Simulation summary

[r²SCAN+U] NiGe(BO3)2 (space group No. 148): enthalpy of formation = -2.17 eV per atom
[r²SCAN+U] Rb3Li4TlCo6W4O22 (space group No. 1): enthalpy of formation = -1.90 eV per atom
[DFT (r2SCAN)] YNbF6 (space group No. 12): enthalpy of formation = -3.65 eV per atom
[DFT (r2SCAN)] Y5C (space group C2/m): enthalpy of formation = -0.18 eV per atom